Calculated properties

SiHCl* → SiCl* + H* on the Si-terminated NiSi₂(111) surface was studied in harmonic transition-state theory on RPBE//rev-vdW-DF2, where its log10 k_f(200 °C) in s⁻¹ equals 9.6, its log10 k_f(300 °C) in s⁻¹ equals 10.2, its log10 k_f(400 °C) in s⁻¹ equals 10.7 and its log10 of the site-normalized backward rate constant in s⁻¹ at unit coverages, 300 °C equals 10.1.
InMe2(OiPr) adsorbed on α-cristobalite SiO2(101) with 4.9 single silanols per nm² (coverage 0.61 per nm², reacted: InC5H14O (with H from the surface, on O)) was studied in RPBE-D3//r²SCAN+rVV10 (remark: the same calculation in r2SCAN+rVV10 missed its lab check; counts from the monomer, though the vapour can be largely dimers; other products may be lower), where its reactive adsorption energy E_ads vs. gas-phase adsorbate (more negative = stronger binding) equals -1.66 eV.
Within rev-vdW-DF2, the reaction cyclo[CH(SiI₃)CHCHCHCH]* → (Cp)* + SiI₃* on Si-terminated TaSi₂(101̄2) (remark: not checked against measurements) is found to have a reaction energy at infinite separation of the adsorbed species of -0.70 eV.
Within rev-vdW-DF2//r²SCAN+rVV10, the reaction BuSH → SH* + C4H9* (BuSH = butanethiol) on H/Co(0001) (θ = 1 ML, fcc hollows) (0.84 nm² supercell) (remark: r2SCAN+rVV10 missed its lab check on barriers) is found to have an E_a from the adsorbed state of 1.87 eV and an E_TS − E(separated reactants) of 1.34 eV.
A Fe substitutional on Hf in monoclinic hafnium oxide (charge +1, spin 5/2, about C1 symmetry, nucleus: O with 1 Fe at 2.21 Å and 2 Hf at 2.21 to 2.25 Å, 2.21 Å from the atom with the most spin) was studied in PBEsol on HSE06 geometries (remark: not a gapped ground state in this method), where its isotropic ¹⁷O HFCC equals -14.7 MHz, its uniaxial hyperfine constant b of the oxygen-17 nucleus (A∥ = a + 2b) equals -16.2 MHz, its ¹⁷O quadrupolar coupling constant C_Q equals -8.84 MHz and its spin density integrated over the atom's Voronoi cell equals 0.718 electrons.
The reaction MoO2Cl2 → MoOCl2* + O* at a full inhibitor layer of butanethiol (bound by BuSH → C4H9* + S* + ½ H2; 2.7 per nm²) on W (110), bare (1.48 nm² slab cell, gas phase at 10 Pa) was studied in transition-state theory on optB88-vdW//r²SCAN+rVV10 (remark: not checked against measurements; from a constrained structure, not a true saddle; the adsorbed precursor is ionized, so this holds only at about one per cell; the inhibitors move aside, over an unknown barrier; with estimated vibrations), where its log10 of the net rate per site in s⁻¹ at 250 °C, ignoring competing reactions equals 4.2, its log10 of the net rate per site in s⁻¹ at 400 °C, ignoring competing reactions equals 4.2 and its log10 of the net rate per site in s⁻¹ at 550 °C, ignoring competing reactions equals 3.4.
extra H atom at an interstitial site near the amorphous HfO₂/amorphous InGaZnO₄ interface (z = 5.2 Å into a-HfO₂ (z = 0 at interface 1), nearest bonded atoms 1 O at q = +1 and 2 Hf at q = -1) was studied in r2SCAN meta-GGA (remark: one site in one model; shallow levels aren't counted), where its stable charge state across the a-InGaZnO₄ band gap equals 1 e.
the gas-phase reaction GaH2(NiPr2) → GaH3 + iPrN=CMe2 was studied in ωB97M-V//PBE0-D3(BJ) (remark: not checked against measurements), where its ΔH‡ (298 K), one step equals 132.4 kJ/mol, its ΔG‡ (298 K, 1 bar), one step equals 134 kJ/mol, its ΔG‡ (500 K, 1 bar), one step equals 134 kJ/mol and its ΔG‡ (700 K, 1 bar), one step equals 134 kJ/mol.
a stack of Al2O3 on cation-terminated In0.5Ga0.5As(001) (interface 2, the lower cation-terminated (001) face of In0.5Ga0.5As against Al2O3) was studied in HSE06 hybrid DFT (remark: one small model of the interface; the alloy is an ordered stand-in; this method missed its lab check), where its VBO (VBM of In₀.₅Ga₀.₅As minus VBM of amorphous Al₂O₃) equals 1.93 eV and its E_CBM(a-Al₂O₃) − E_CBM(In₀.₅Ga₀.₅As) equals 2.99 eV.
H₃PO₄-mediated Si–N bond scission in aqueous solution at a SiF-NH vertex of the Si₄(NH)₆ cage (silicon nitride cluster model, H on the other vertices) (3 additional explicit water molecules, 1 M etchant, associative mechanism) was studied in LC-ωPBE-D3(BJ)/SMD//B3LYP-D4 (remark: this method missed its lab check), where its ΔG_RC relative to isolated reactants (T = 25 °C) equals -3.4 kJ/mol, its Gibbs free energy of the first transition state (Si-O bond formation) relative to the separated reactants at 25 °C equals 17.6 kJ/mol, its Gibbs free energy of the first intermediate (adduct) relative to the separated reactants at 25 °C equals -30.6 kJ/mol, its ΔG(separated reactants → adduct Int2) at 25 °C equals -35.2 kJ/mol and its G_rel of the product complex (25 °C, reference: infinitely separated reactants) equals -130.9 kJ/mol.
cyclic C(CH₂CH₃)CH₂CH₂CHCHCH adsorbed on the Mo(321) surface was studied in rev-vdW-DF2 (remark: this method missed its lab check), where its energy of adsorption (negative = exothermic) equals -2.98 eV and its formation energy ΔE_f with respect to gaseous CH₄ and H₂ equals 4.65 eV.
Within r2SCAN meta-GGA, a Ga atom (bonded to 4 O; 2.96 Å from the defect) at an O vacancy holding two H (charge 0; as two H on metals; the missing O was bonded to 3 Ga; nearest metals Ga at 2.0 Å, Ga at 2.0 Å, Ga at 2.5 Å, Ga at 3.2 Å and Ga at 3.6 Å) in amorphous In-Ga oxide (In:Ga = 1:5) (remark: not checked against measurements; a learned potential made the glass; with the core hole its sign may differ) is found to have an initial-state Ga 1s core-level shift (CLS) from the mean Ga binding energy in the defect-free film of 0.18 eV and an initial-state Ga 1s core-level binding energy shift relative to the same atom in the defect-free structure of -0.09 eV.
Within LAK, LiCaSn [P6̄m2] (at the r2SCAN equilibrium geometry) is found to have a resistivity–mean free path product for transport along a, constant-λ approximation of 31.4 ×10⁻¹⁶ Ω m², a ρλ along the c axis at constant λ of 44.8 ×10⁻¹⁶ Ω m² and a ρλ product (constant mean free path, from the direction-averaged conductivity) of 34.9 ×10⁻¹⁶ Ω m².
Within B2GP-PLYP-D3(BJ)//ωB97X-D3(BJ), gaseous WCl3Br⁻ (quartet, anion of: bromotrichlorotungsten) (remark: the doublet is spin-contaminated, so the true gap may differ much) is found to have a doublet–quartet electronic energy gap (E_D − E_Q) of 0.30 eV.
The reaction [C4H9S]* + Ru(EtCp)(dmpd) → dmpd* + [C4H9S]Ru(EtCp) (Ru(EtCp)(dmpd) = (2,4-dimethylpentadienyl)(ethylcyclopentadienyl)ruthenium) at a full inhibitor layer of butanethiol (bound by BuSH → C4H9S* + ½ H2; 5.6 per nm²), less one molecule per cell, on clean TiN(100) surface (1.78 nm² supercell) was studied in rev-vdW-DF2//r²SCAN+rVV10 (remark: not checked against measurements; from a constrained structure, not a true saddle; the reference layer relaxed to a lower form), where its E_TS − E(separated reactants) equals 5.57 eV.
An In atom (bonded to 5 O; to 6 O without the defect; 2.16 Å from the defect) at an O vacancy holding one H (charge -1; as H on metal; the missing O was bonded to 3 In and 1 Zn; nearest metals In at 1.9 Å, In at 2.2 Å, In at 2.2 Å, In at 2.4 Å and Zn at 2.9 Å) in amorphous In-Ga-Zn oxide (In:Ga:Zn = 4:2:3) was studied in r2SCAN meta-GGA (remark: not checked against measurements; a learned potential made the glass; it may ionize in a larger cell; metals trap two of the electrons, and in HSE06 such forms are almost never as stable as charge +1; without the cell's charged background, about 0.2 eV higher per unit of positive charge; with the core hole its sign may differ), where its initial-state In 1s core-level shift (CLS) from the mean In binding energy in the defect-free film equals 0.33 eV and its initial-state In 1s core-level binding energy shift relative to the same atom in the defect-free structure equals 0.64 eV.
Within ωB97M-V without VV10//ωB97X-D3(BJ), gaseous Mo(NMe2)2 (name: bis(dimethylamido)molybdenum) is found to have a permanent dipole moment of 0.72 D.
an adlayer of ScCp on Al/Sc-terminated Al3Sc(111) (surface cell area 1.16 nm²) was studied in rev-vdW-DF2 (remark: not checked against measurements), where its mean formation energy per adsorbate at 0.9 per nm², against Sc(s), CH₄(g) and H₂(g) equals 3.57 eV, its mean formation energy per adsorbate at 1.7 per nm², against Sc(s), CH₄(g) and H₂(g) equals 3.55 eV, its mean formation energy per adsorbate at 2.6 per nm², against Sc(s), CH₄(g) and H₂(g) equals 3.57 eV, its mean formation energy per adsorbate at 3.4 per nm², against Sc(s), CH₄(g) and H₂(g) equals 3.58 eV, its mean formation energy per adsorbate at 4.3 per nm², against Sc(s), CH₄(g) and H₂(g) equals 3.86 eV and its mean formation energy per adsorbate at 5.2 per nm², against Sc(s), CH₄(g) and H₂(g) equals 4.09 eV.
Within LAK, NaTl-type LiGa (at the r2SCAN equilibrium geometry) is found to have a G/A (ballistic) across (001) of 0.117 ×10¹⁵ S/m², a G/A (ballistic) across (110) of 0.116 ×10¹⁵ S/m² and a G/A (ballistic) across (111) of 0.115 ×10¹⁵ S/m².
The etch step *Zn + *OH + HCl(g) → *Zn-Cl + H2O(g) (HCl turning OH into H2O; once the site has reacted with 1 HCl) on bare (101̄0) surface of wurtzite ZnO (1.34 nm² surface cell) was studied in r²SCAN+rVV10, where its new Zn-Cl bond length in the product equals 2.49 Å.
an N dangling bond (backed by two Si) near the interface of Si3N4 on the polar faces of Al0.25Ga0.75N (2.7 Å into the amorphous Si3N4 from interface 1, the metal face, (0001), of Al0.25Ga0.75N against Si3N4, total charge 0, reaction: N-H → bare N + H on a nearby anion) was studied in HISS (remark: one path at one site in one model; not checked against measurements), where its activation energy of the forward reaction equals 1.15 eV, its barrier height for the reverse reaction equals 0.31 eV and its ΔE_rxn equals 0.84 eV.
Within HSE06 ΔSCF on r²SCAN+rVV10 geometries, a C atom (bonded to 3 H and C; one of 2 alike) of gaseous methoxo(methyl)bis(methylcyclopentadienyl)hafnium (Hf(MeCp)2Me(OMe)) (isolated-molecule calculation) (remark: its lab check passed, but lacked some of these elements) is found to have a C 1s binding energy (referenced to the vacuum level, calibrated to one measured line) of 290.46 eV and a C 1s core-level shift with respect to C bound to 4 H atoms in gaseous CH₄ of -0.38 eV.
Within optB88-vdW//rev-vdW-DF2, the elementary step CH₂CC* + O* → CHCC* + OH* on Ru(101̄1) (remark: not checked against measurements) is found to have a reaction energy at infinite separation of the adsorbed species of 0.43 eV.
CsCl-type CaTl (at the r2SCAN equilibrium geometry) was studied in LAK, where its average Fermi velocity equals 11.0 ×10⁵ m/s.